With r²SCAN, we obtain for Ir2Ba3O9 [R-3c] a magnitude of ms(Ir) with SOC of 0.90 μB.